First-principles data

monoclinic MoCa$_{2}$O$_{5}$ in C2
functional: r2SCAN
remark: doubtful
harmonic mean of the directional hole effective masses: 2.460 m_0

triclinic Al$_{2}$GaLaO$_{6}$ in P-1
functional: PBEsol
remark: doubtful
harmonic mean of the directional hole effective masses: 1.232 m_0

orthorhombic AlLu$_{2}$LaO$_{6}$ in Pmn2$_{1}$
functional: r2SCAN
harmonic mean of the directional hole effective masses: 1.507 m_0

InAlTe2S in Cm
functional: r²SCAN+D3(BJ)-ATM
harmonic mean of the directional hole effective masses: 0.426 m_0
InAlS$_{3}$–InAlTe$_{3}$ mixing energy (Cmc21 endmembers as reference): 57.92 meV per atom

monoclinic Pt$_{2}$HfS$_{3}$Se$_{3}$ in Cm
functional: rVV10
remark: doubtful
harmonic mean of the directional hole effective masses: 0.719 m_0

cubic InRhZrMg in F-43m
functional: r²SCAN+SOC
harmonic mean of the directional hole effective masses: 0.787 m_0

tetragonal Ga$_{2}$TeSe$_{4}$ in I4/m
functional: MS-B86bl
harmonic mean of the directional hole effective masses: 1.237 m_0

BaAu2SnS4 in I222
functional: PBEsol
harmonic mean of the directional hole effective masses: 0.477 m_0